Relaxed structures from a DFT study of the reaction PH2C(CH3)3(g) → PH2* + C(CH3)3* (dissociative adsorption; the two halves go to the two atoms of one dimer) at whichever two nearby dimer atoms give the lowest path (bare Si and bare Si) on clean Si(001)-2×1

They can include metastable forms and reference structures, such as a clean host or a free molecule. Learned potentials proposed many of the starting structures, and made any amorphous part.

A slab (C4H43PSi112), relaxed in r2SCAN+rVV10 with the first 64 atoms held:
160
Lattice="15.3748 0 0 0 15.3748 0 0 0 27.5" pbc="T T F"
H 1.922 0.789 6
H 5.766 0.789 6
H 9.609 0.789 6
H 13.453 0.789 6
H 1.922 3.055 6
H 5.766 3.055 6
H 9.609 3.055 6
H 13.453 3.055 6
H 1.922 4.633 6
H 5.766 4.633 6
H 9.609 4.633 6
H 13.453 4.633 6
H 1.922 6.899 6
H 5.766 6.899 6
H 9.609 6.899 6
H 13.453 6.899 6
H 1.922 8.476 6
H 5.766 8.476 6
H 9.609 8.476 6
H 13.453 8.476 6
H 1.922 10.742 6
H 5.766 10.742 6
H 9.609 10.742 6
H 13.453 10.742 6
H 1.922 12.32 6
H 5.766 12.32 6
H 9.609 12.32 6
H 13.453 12.32 6
H 1.922 14.586 6
H 5.766 14.586 6
H 9.609 14.586 6
H 13.453 14.586 6
Si 1.922 1.922 6.968
Si 5.766 1.922 6.968
Si 9.609 1.922 6.968
Si 13.453 1.922 6.968
Si 1.922 5.766 6.968
Si 5.766 5.766 6.968
Si 9.609 5.766 6.968
Si 13.453 5.766 6.968
Si 1.922 9.609 6.968
Si 5.766 9.609 6.968
Si 9.609 9.609 6.968
Si 13.453 9.609 6.968
Si 1.922 13.453 6.968
Si 5.766 13.453 6.968
Si 9.609 13.453 6.968
Si 13.453 13.453 6.968
Si 0 1.922 8.327
Si 3.844 1.922 8.327
Si 7.687 1.922 8.327
Si 11.531 1.922 8.327
Si 0 5.766 8.327
Si 3.844 5.766 8.327
Si 7.687 5.766 8.327
Si 11.531 5.766 8.327
Si 0 9.609 8.327
Si 3.844 9.609 8.327
Si 7.687 9.609 8.327
Si 11.531 9.609 8.327
Si 0 13.453 8.327
Si 3.844 13.453 8.327
Si 7.687 13.453 8.327
Si 11.531 13.453 8.327
Si 3.88 0 9.694
Si 7.65 0 9.693
Si 11.57 0 9.676
Si 15.329 0 9.675
Si 3.893 3.844 9.675
Si 7.65 3.844 9.676
Si 11.568 3.842 9.692
Si 15.337 3.842 9.69
Si 3.882 7.687 9.694
Si 7.652 7.687 9.694
Si 11.571 7.687 9.674
Si 15.326 7.687 9.671
Si 3.893 11.53 9.675
Si 7.65 11.531 9.676
Si 11.567 11.532 9.692
Si 15.337 11.533 9.69
Si 1.903 0 10.942
Si 9.621 0 10.947
Si 1.939 3.841 10.934
Si 9.598 3.846 10.947
Si 1.901 7.688 10.933
Si 9.624 7.687 10.946
Si 1.938 11.534 10.934
Si 9.598 11.528 10.947
Si 13.45 0 11.125
Si 5.772 3.847 11.129
Si 13.45 7.687 11.122
Si 5.772 11.528 11.129
Si 5.766 0 11.159
Si 13.453 3.843 11.154
Si 5.767 7.687 11.159
Si 13.453 11.532 11.154
Si 1.921 1.924 12.267
Si 9.606 1.923 12.271
Si 1.912 5.764 12.257
Si 9.603 5.763 12.269
Si 1.912 9.612 12.256
Si 9.603 9.611 12.269
Si 1.922 13.451 12.268
Si 9.606 13.451 12.271
Si 13.447 1.908 12.548
Si 13.443 5.778 12.543
Si 13.443 9.597 12.543
Si 13.447 13.466 12.549
Si 5.768 1.937 12.551
Si 5.777 5.755 12.556
Si 5.777 9.62 12.557
Si 5.768 13.438 12.551
Si 0.102 1.81 13.799
Si 11.421 1.813 13.804
Si 3.738 2.038 13.801
Si 7.791 2.037 13.809
Si 3.731 5.651 13.781
Si 7.821 5.677 13.793
Si 0.097 5.878 13.794
Si 11.42 5.889 13.798
Si 0.098 9.496 13.795
Si 11.42 9.486 13.797
Si 3.73 9.725 13.78
Si 7.82 9.696 13.794
Si 3.739 13.338 13.801
Si 7.791 13.337 13.81
Si 0.101 13.564 13.799
Si 11.42 13.563 13.805
Si 2.868 0 14.531
Si 8.662 0 14.537
Si 0.974 3.845 14.53
Si 10.554 3.856 14.522
Si 2.854 7.688 14.508
Si 0.974 11.528 14.53
Si 10.553 11.52 14.522
Si 8.542 7.686 14.811
Si 8.333 3.856 15.248
Si 8.333 11.518 15.248
Si 0.645 -0.001 15.253
Si 10.884 0.001 15.257
Si 3.201 3.852 15.257
Si 0.638 7.687 15.255
Si 10.928 7.688 15.286
Si 3.201 11.524 15.257
H 5.545 6.395 16.037
H 5.538 8.955 16.023
P 7.97 7.687 17.024
C 5.552 6.422 17.129
C 5.548 8.942 17.116
H 6.037 5.511 17.486
H 4.512 6.406 17.467
H 4.508 8.96 17.456
H 6.031 9.859 17.459
H 8.592 6.595 17.66
C 6.235 7.686 17.653
H 8.59 8.782 17.656
C 6.27 7.695 19.182
H 6.773 6.811 19.58
H 5.243 7.693 19.557
H 6.767 8.586 19.57

A slab (C4H43PSi112), relaxed in r2SCAN+rVV10 with the first 64 atoms held:
160
Lattice="15.3748 0 0 0 15.3748 0 0 0 27.5" pbc="T T F"
H 1.922 0.789 6
H 5.766 0.789 6
H 9.609 0.789 6
H 13.453 0.789 6
H 1.922 3.055 6
H 5.766 3.055 6
H 9.609 3.055 6
H 13.453 3.055 6
H 1.922 4.633 6
H 5.766 4.633 6
H 9.609 4.633 6
H 13.453 4.633 6
H 1.922 6.899 6
H 5.766 6.899 6
H 9.609 6.899 6
H 13.453 6.899 6
H 1.922 8.476 6
H 5.766 8.476 6
H 9.609 8.476 6
H 13.453 8.476 6
H 1.922 10.742 6
H 5.766 10.742 6
H 9.609 10.742 6
H 13.453 10.742 6
H 1.922 12.32 6
H 5.766 12.32 6
H 9.609 12.32 6
H 13.453 12.32 6
H 1.922 14.586 6
H 5.766 14.586 6
H 9.609 14.586 6
H 13.453 14.586 6
Si 1.922 1.922 6.968
Si 5.766 1.922 6.968
Si 9.609 1.922 6.968
Si 13.453 1.922 6.968
Si 1.922 5.766 6.968
Si 5.766 5.766 6.968
Si 9.609 5.766 6.968
Si 13.453 5.766 6.968
Si 1.922 9.609 6.968
Si 5.766 9.609 6.968
Si 9.609 9.609 6.968
Si 13.453 9.609 6.968
Si 1.922 13.453 6.968
Si 5.766 13.453 6.968
Si 9.609 13.453 6.968
Si 13.453 13.453 6.968
Si 0 1.922 8.327
Si 3.844 1.922 8.327
Si 7.687 1.922 8.327
Si 11.531 1.922 8.327
Si 0 5.766 8.327
Si 3.844 5.766 8.327
Si 7.687 5.766 8.327
Si 11.531 5.766 8.327
Si 0 9.609 8.327
Si 3.844 9.609 8.327
Si 7.687 9.609 8.327
Si 11.531 9.609 8.327
Si 0 13.453 8.327
Si 3.844 13.453 8.327
Si 7.687 13.453 8.327
Si 11.531 13.453 8.327
Si 3.91 -0.001 9.684
Si 7.669 0.003 9.683
Si 11.588 -0.001 9.684
Si 15.357 0 9.685
Si 3.861 3.843 9.684
Si 7.624 3.843 9.68
Si 11.548 3.843 9.682
Si 15.311 3.843 9.68
Si 3.911 7.689 9.685
Si 7.674 7.687 9.687
Si 11.589 7.689 9.686
Si 15.358 7.688 9.686
Si 3.863 11.531 9.686
Si 7.624 11.53 9.68
Si 11.545 11.531 9.684
Si 15.31 11.53 9.68
Si 1.954 0 10.94
Si 9.631 -0.001 10.944
Si 1.89 3.844 10.938
Si 9.579 3.841 10.934
Si 1.954 7.689 10.943
Si 1.89 11.53 10.936
Si 9.576 11.526 10.94
Si 9.636 7.696 10.954
Si 13.479 0 11.139
Si 5.737 3.842 11.14
Si 13.426 3.842 11.136
Si 5.799 7.693 11.147
Si 13.48 7.688 11.141
Si 5.74 11.532 11.143
Si 13.425 11.529 11.138
Si 5.797 15.371 11.145
Si 1.924 1.923 12.268
Si 9.607 1.925 12.266
Si 1.924 5.765 12.266
Si 9.603 5.759 12.258
Si 1.925 9.613 12.271
Si 9.616 9.614 12.281
Si 1.925 13.45 12.264
Si 9.598 13.452 12.254
Si 5.772 1.922 12.55
Si 13.454 1.922 12.546
Si 5.769 5.764 12.547
Si 13.456 5.762 12.544
Si 13.444 13.451 12.543
Si 5.788 9.617 12.559
Si 13.449 9.609 12.551
Si 5.786 13.449 12.556
Si 11.391 13.526 13.746
Si 3.742 1.817 13.802
Si 11.429 1.813 13.798
Si 0.105 2.033 13.801
Si 7.799 2.027 13.807
Si 0.106 5.658 13.801
Si 7.796 5.654 13.798
Si 3.741 5.871 13.8
Si 11.424 5.852 13.784
Si 3.75 9.506 13.801
Si 11.414 9.528 13.787
Si 0.103 9.72 13.801
Si 7.812 9.749 13.829
Si 7.812 13.321 13.82
Si 0.101 13.35 13.791
Si 3.747 13.559 13.797
Si 0.99 0.003 14.527
Si 2.857 3.844 14.539
Si 10.533 3.834 14.534
Si 0.989 7.69 14.532
Si 8.663 7.697 14.506
Si 2.869 11.533 14.542
Si 8.68 15.362 14.515
Si 10.71 11.527 14.831
Si 10.88 7.677 15.194
Si 10.905 15.353 15.21
Si 0.63 3.845 15.263
Si 8.312 3.844 15.265
Si 3.213 7.689 15.253
Si 0.635 11.54 15.255
Si 8.326 11.538 15.348
Si 3.212 15.373 15.253
H 13.199 12.343 16.419
H 12.75 9.082 16.817
P 11.896 11.91 16.757
H 14.116 10.081 17.368
H 11.366 13.067 17.362
H 10.402 9.527 17.724
C 13.156 9.648 17.659
C 12.177 10.719 18.144
H 13.332 8.94 18.473
C 10.833 10.108 18.541
H 10.111 10.87 18.843
H 13.73 11.986 19.015
C 12.79 11.51 19.303
H 10.989 9.433 19.386
H 12.109 12.276 19.679
H 13.005 10.818 20.122

A slab (C4H43PSi112), relaxed in r2SCAN+rVV10 with the first 64 atoms held:
160
Lattice="15.3748 0 0 0 15.3748 0 0 0 27.5" pbc="T T F"
H 1.922 0.789 6
H 5.766 0.789 6
H 9.609 0.789 6
H 13.453 0.789 6
H 1.922 3.055 6
H 5.766 3.055 6
H 9.609 3.055 6
H 13.453 3.055 6
H 1.922 4.633 6
H 5.766 4.633 6
H 9.609 4.633 6
H 13.453 4.633 6
H 1.922 6.899 6
H 5.766 6.899 6
H 9.609 6.899 6
H 13.453 6.899 6
H 1.922 8.476 6
H 5.766 8.476 6
H 9.609 8.476 6
H 13.453 8.476 6
H 1.922 10.742 6
H 5.766 10.742 6
H 9.609 10.742 6
H 13.453 10.742 6
H 1.922 12.32 6
H 5.766 12.32 6
H 9.609 12.32 6
H 13.453 12.32 6
H 1.922 14.586 6
H 5.766 14.586 6
H 9.609 14.586 6
H 13.453 14.586 6
Si 1.922 1.922 6.968
Si 5.766 1.922 6.968
Si 9.609 1.922 6.968
Si 13.453 1.922 6.968
Si 1.922 5.766 6.968
Si 5.766 5.766 6.968
Si 9.609 5.766 6.968
Si 13.453 5.766 6.968
Si 1.922 9.609 6.968
Si 5.766 9.609 6.968
Si 9.609 9.609 6.968
Si 13.453 9.609 6.968
Si 1.922 13.453 6.968
Si 5.766 13.453 6.968
Si 9.609 13.453 6.968
Si 13.453 13.453 6.968
Si 0 1.922 8.327
Si 3.844 1.922 8.327
Si 7.687 1.922 8.327
Si 11.531 1.922 8.327
Si 0 5.766 8.327
Si 3.844 5.766 8.327
Si 7.687 5.766 8.327
Si 11.531 5.766 8.327
Si 0 9.609 8.327
Si 3.844 9.609 8.327
Si 7.687 9.609 8.327
Si 11.531 9.609 8.327
Si 0 13.453 8.327
Si 3.844 13.453 8.327
Si 7.687 13.453 8.327
Si 11.531 13.453 8.327
Si 3.877 -0.001 9.692
Si 7.65 0 9.691
Si 11.574 -0.001 9.673
Si 15.33 0 9.674
Si 3.889 3.844 9.674
Si 7.65 3.845 9.678
Si 11.565 3.844 9.695
Si 15.334 3.845 9.695
Si 3.878 7.686 9.693
Si 7.652 7.687 9.693
Si 11.575 7.686 9.672
Si 15.327 7.687 9.676
Si 3.89 11.531 9.673
Si 7.652 11.53 9.676
Si 11.573 11.534 9.69
Si 15.337 11.531 9.695
Si 1.903 -0.001 10.943
Si 9.624 -0.001 10.937
Si 1.938 3.845 10.938
Si 1.903 7.686 10.941
Si 9.628 7.682 10.938
Si 1.941 11.53 10.939
Si 9.606 11.533 10.942
Si 9.598 3.852 10.954
Si 13.452 -0.001 11.125
Si 5.767 3.844 11.124
Si 13.45 7.688 11.128
Si 5.768 11.53 11.121
Si 13.447 3.85 11.163
Si 5.762 7.685 11.154
Si 13.452 11.528 11.162
Si 5.763 15.373 11.153
Si 9.626 9.61 12.247
Si 1.92 1.925 12.266
Si 9.611 1.918 12.262
Si 1.915 5.764 12.27
Si 9.601 5.77 12.281
Si 1.92 9.608 12.268
Si 1.922 13.45 12.27
Si 9.611 13.456 12.266
Si 5.762 1.933 12.542
Si 13.447 1.907 12.548
Si 5.766 5.75 12.55
Si 5.772 9.621 12.542
Si 5.764 13.438 12.545
Si 13.43 5.787 12.56
Si 13.436 9.593 12.558
Si 13.448 13.467 12.552
Si 7.831 9.694 13.733
Si 0.102 1.81 13.799
Si 11.42 1.808 13.799
Si 3.736 2.034 13.799
Si 7.79 2.019 13.787
Si 3.738 5.648 13.8
Si 7.802 5.681 13.784
Si 0.094 5.878 13.802
Si 11.405 5.912 13.829
Si 0.099 9.497 13.801
Si 11.407 9.473 13.817
Si 3.743 9.72 13.797
Si 3.74 13.335 13.803
Si 7.789 13.338 13.796
Si 0.104 13.563 13.803
Si 11.42 13.568 13.807
Si 0.972 3.844 14.533
Si 10.561 3.857 14.508
Si 2.861 7.684 14.524
Si 0.978 11.528 14.537
Si 10.55 11.521 14.51
Si 2.866 15.372 14.53
Si 8.666 15.367 14.534
Si 8.494 7.691 14.817
Si 8.343 3.84 15.201
Si 8.327 11.509 15.208
Si 0.645 0 15.256
Si 10.886 0.003 15.264
Si 3.198 3.841 15.263
Si 0.642 7.687 15.259
Si 10.875 7.697 15.348
Si 3.206 11.525 15.265
H 6.038 8.67 16.347
H 6.215 5.366 16.592
P 7.279 8.11 16.721
H 4.896 6.431 17.119
C 5.807 5.918 17.441
H 7.867 9.197 17.397
H 8.529 5.582 17.665
C 6.827 6.892 18.036
H 5.524 5.186 18.201
C 8.096 6.165 18.48
H 8.853 6.858 18.855
H 5.318 8.229 18.881
C 6.205 7.675 19.195
H 7.843 5.472 19.286
H 6.914 8.374 19.641
H 5.897 6.966 19.969

A slab (C4H43PSi112), relaxed in r2SCAN+rVV10 with the first 64 atoms held:
160
Lattice="15.3748 0 0 0 15.3748 0 0 0 27.5" pbc="T T F"
H 1.922 0.789 6
H 5.766 0.789 6
H 9.609 0.789 6
H 13.453 0.789 6
H 1.922 3.055 6
H 5.766 3.055 6
H 9.609 3.055 6
H 13.453 3.055 6
H 1.922 4.633 6
H 5.766 4.633 6
H 9.609 4.633 6
H 13.453 4.633 6
H 1.922 6.899 6
H 5.766 6.899 6
H 9.609 6.899 6
H 13.453 6.899 6
H 1.922 8.476 6
H 5.766 8.476 6
H 9.609 8.476 6
H 13.453 8.476 6
H 1.922 10.742 6
H 5.766 10.742 6
H 9.609 10.742 6
H 13.453 10.742 6
H 1.922 12.32 6
H 5.766 12.32 6
H 9.609 12.32 6
H 13.453 12.32 6
H 1.922 14.586 6
H 5.766 14.586 6
H 9.609 14.586 6
H 13.453 14.586 6
Si 1.922 1.922 6.968
Si 5.766 1.922 6.968
Si 9.609 1.922 6.968
Si 13.453 1.922 6.968
Si 1.922 5.766 6.968
Si 5.766 5.766 6.968
Si 9.609 5.766 6.968
Si 13.453 5.766 6.968
Si 1.922 9.609 6.968
Si 5.766 9.609 6.968
Si 9.609 9.609 6.968
Si 13.453 9.609 6.968
Si 1.922 13.453 6.968
Si 5.766 13.453 6.968
Si 9.609 13.453 6.968
Si 13.453 13.453 6.968
Si 0 1.922 8.327
Si 3.844 1.922 8.327
Si 7.687 1.922 8.327
Si 11.531 1.922 8.327
Si 0 5.766 8.327
Si 3.844 5.766 8.327
Si 7.687 5.766 8.327
Si 11.531 5.766 8.327
Si 0 9.609 8.327
Si 3.844 9.609 8.327
Si 7.687 9.609 8.327
Si 11.531 9.609 8.327
Si 0 13.453 8.327
Si 3.844 13.453 8.327
Si 7.687 13.453 8.327
Si 11.531 13.453 8.327
Si 3.88 0 9.695
Si 7.65 0 9.693
Si 11.57 0 9.676
Si 15.329 0 9.675
Si 3.893 3.844 9.675
Si 7.65 3.844 9.676
Si 11.567 3.842 9.692
Si 15.337 3.842 9.69
Si 3.882 7.687 9.694
Si 7.652 7.688 9.693
Si 11.571 7.687 9.674
Si 15.326 7.687 9.671
Si 3.893 11.53 9.675
Si 7.65 11.531 9.676
Si 11.567 11.532 9.692
Si 15.337 11.533 9.69
Si 1.903 0 10.942
Si 9.621 0 10.946
Si 1.938 3.841 10.933
Si 9.598 3.846 10.947
Si 1.901 7.687 10.933
Si 9.624 7.687 10.945
Si 1.939 11.534 10.934
Si 9.598 11.527 10.947
Si 13.45 0 11.125
Si 5.772 3.847 11.129
Si 13.45 7.687 11.123
Si 5.772 11.528 11.129
Si 5.766 0 11.159
Si 13.453 3.843 11.154
Si 5.767 7.687 11.159
Si 13.453 11.532 11.154
Si 1.922 1.924 12.267
Si 9.606 1.922 12.271
Si 1.912 5.763 12.257
Si 9.602 5.763 12.268
Si 1.912 9.612 12.257
Si 9.602 9.611 12.269
Si 1.922 13.451 12.267
Si 9.606 13.451 12.271
Si 13.447 1.908 12.548
Si 13.442 5.777 12.543
Si 13.443 9.597 12.543
Si 13.446 13.466 12.548
Si 5.768 1.937 12.551
Si 5.778 5.755 12.556
Si 5.777 9.62 12.557
Si 5.769 13.438 12.55
Si 0.102 1.81 13.798
Si 11.421 1.813 13.805
Si 3.739 2.039 13.801
Si 7.791 2.036 13.81
Si 3.731 5.651 13.78
Si 7.821 5.677 13.794
Si 0.097 5.877 13.795
Si 11.419 5.89 13.798
Si 0.097 9.495 13.796
Si 11.419 9.486 13.797
Si 3.73 9.725 13.78
Si 7.821 9.696 13.794
Si 3.739 13.339 13.8
Si 7.792 13.337 13.81
Si 0.101 13.563 13.798
Si 11.42 13.563 13.805
Si 2.869 0.001 14.531
Si 8.663 0 14.538
Si 0.974 3.845 14.529
Si 10.553 3.855 14.521
Si 2.855 7.688 14.508
Si 0.974 11.528 14.529
Si 10.553 11.521 14.521
Si 8.544 7.687 14.812
Si 8.333 3.856 15.248
Si 8.333 11.518 15.248
Si 0.646 -0.001 15.25
Si 10.885 0.001 15.259
Si 3.201 3.852 15.257
Si 0.639 7.686 15.255
Si 10.93 7.688 15.288
Si 3.201 11.525 15.256
H 5.549 6.403 16.018
H 5.551 8.968 16.02
P 7.968 7.685 17.025
C 5.547 6.425 17.11
C 5.548 8.945 17.113
H 4.504 6.412 17.44
H 4.505 8.96 17.442
H 6.025 5.511 17.467
H 6.028 9.859 17.47
C 6.23 7.684 17.646
H 8.586 6.591 17.66
H 8.586 8.777 17.662
C 6.255 7.683 19.175
H 5.226 7.684 19.544
H 6.752 6.795 19.57
H 6.754 8.57 19.572

A slab (C4H43PSi112), relaxed in r2SCAN+rVV10 with the first 64 atoms held:
160
Lattice="15.3748 0 0 0 15.3748 0 0 0 27.5" pbc="T T F"
H 1.922 0.789 6
H 5.766 0.789 6
H 9.609 0.789 6
H 13.453 0.789 6
H 1.922 3.055 6
H 5.766 3.055 6
H 9.609 3.055 6
H 13.453 3.055 6
H 1.922 4.633 6
H 5.766 4.633 6
H 9.609 4.633 6
H 13.453 4.633 6
H 1.922 6.899 6
H 5.766 6.899 6
H 9.609 6.899 6
H 13.453 6.899 6
H 1.922 8.476 6
H 5.766 8.476 6
H 9.609 8.476 6
H 13.453 8.476 6
H 1.922 10.742 6
H 5.766 10.742 6
H 9.609 10.742 6
H 13.453 10.742 6
H 1.922 12.32 6
H 5.766 12.32 6
H 9.609 12.32 6
H 13.453 12.32 6
H 1.922 14.586 6
H 5.766 14.586 6
H 9.609 14.586 6
H 13.453 14.586 6
Si 1.922 1.922 6.968
Si 5.766 1.922 6.968
Si 9.609 1.922 6.968
Si 13.453 1.922 6.968
Si 1.922 5.766 6.968
Si 5.766 5.766 6.968
Si 9.609 5.766 6.968
Si 13.453 5.766 6.968
Si 1.922 9.609 6.968
Si 5.766 9.609 6.968
Si 9.609 9.609 6.968
Si 13.453 9.609 6.968
Si 1.922 13.453 6.968
Si 5.766 13.453 6.968
Si 9.609 13.453 6.968
Si 13.453 13.453 6.968
Si 0 1.922 8.327
Si 3.844 1.922 8.327
Si 7.687 1.922 8.327
Si 11.531 1.922 8.327
Si 0 5.766 8.327
Si 3.844 5.766 8.327
Si 7.687 5.766 8.327
Si 11.531 5.766 8.327
Si 0 9.609 8.327
Si 3.844 9.609 8.327
Si 7.687 9.609 8.327
Si 11.531 9.609 8.327
Si 0 13.453 8.327
Si 3.844 13.453 8.327
Si 7.687 13.453 8.327
Si 11.531 13.453 8.327
Si 3.885 -0.001 9.696
Si 7.655 0 9.696
Si 11.568 -0.001 9.678
Si 15.33 0 9.674
Si 3.889 3.844 9.674
Si 7.644 3.845 9.673
Si 11.569 3.844 9.69
Si 15.341 3.844 9.692
Si 3.881 7.688 9.695
Si 7.645 7.684 9.69
Si 11.566 7.688 9.676
Si 15.328 7.687 9.672
Si 3.891 11.531 9.676
Si 7.644 11.533 9.672
Si 11.566 11.532 9.693
Si 15.34 11.532 9.693
Si 1.906 0 10.938
Si 1.941 3.845 10.942
Si 9.595 3.844 10.936
Si 1.902 7.688 10.938
Si 9.612 7.684 10.941
Si 1.941 11.532 10.942
Si 9.591 11.536 10.938
Si 9.623 15.364 10.957
Si 13.451 -0.001 11.125
Si 5.767 3.844 11.125
Si 13.449 7.688 11.121
Si 5.769 11.53 11.128
Si 13.456 3.845 11.152
Si 5.766 7.69 11.161
Si 13.456 11.534 11.154
Si 5.772 15.369 11.163
Si 9.59 9.607 12.246
Si 1.924 1.921 12.267
Si 9.606 1.926 12.261
Si 1.921 5.768 12.269
Si 9.606 5.761 12.266
Si 1.923 9.609 12.267
Si 9.619 13.445 12.285
Si 1.928 13.455 12.269
Si 5.771 1.936 12.548
Si 13.456 1.911 12.542
Si 13.453 5.78 12.544
Si 13.445 9.597 12.541
Si 5.77 5.752 12.551
Si 5.782 9.625 12.556
Si 5.79 13.432 12.56
Si 13.451 13.467 12.551
Si 11.385 9.524 13.731
Si 0.106 1.811 13.799
Si 11.428 1.826 13.785
Si 3.743 2.036 13.8
Si 7.798 2.035 13.799
Si 3.74 5.656 13.802
Si 7.797 5.65 13.806
Si 0.102 5.882 13.802
Si 11.429 5.878 13.795
Si 0.098 9.497 13.796
Si 3.744 9.719 13.799
Si 7.809 9.745 13.816
Si 3.751 13.343 13.8
Si 7.814 13.306 13.831
Si 11.419 13.534 13.791
Si 0.106 13.57 13.798
Si 2.873 0.001 14.532
Si 0.978 3.847 14.529
Si 10.551 3.851 14.534
Si 2.864 7.69 14.537
Si 8.666 7.697 14.51
Si 0.977 11.532 14.523
Si 8.658 15.362 14.509
Si 10.719 11.522 14.82
Si 10.876 0.007 15.2
Si 10.89 7.709 15.205
Si 3.196 11.532 15.248
Si 0.647 0.003 15.259
Si 3.2 3.845 15.258
Si 8.33 3.841 15.265
Si 0.636 7.692 15.264
Si 8.339 11.52 15.35
H 13.096 10.437 16.43
H 12.995 13.787 16.574
P 11.879 11.074 16.753
H 14.297 12.712 17.127
H 11.215 10.042 17.443
C 13.394 13.245 17.435
H 10.675 13.635 17.658
C 12.356 12.301 18.048
H 13.685 13.989 18.181
C 11.101 13.059 18.482
H 13.83 10.935 18.913
H 10.333 12.385 18.87
C 12.963 11.525 19.219
H 11.369 13.76 19.275
H 12.235 10.858 19.684
H 13.297 12.24 19.976
